DFT results

## bare TiN(100), MoCl5 adsorbed on a full inhibitor layer of CF3C2H4SH (bound by CF3C2H4SH → C3H4SF3* + ½ H2; 5.6 per nm²), 1.78 nm² cell, gas at 10 Pa
transition-state theory on rev-vdW-DF2//r2SCAN+rVV10 results
remark: not checked against measurements; with estimated vibrations
base-10 logarithm of the equilibrium fractional coverage of the intact adsorbate at 400 °C, without reactions: -11.7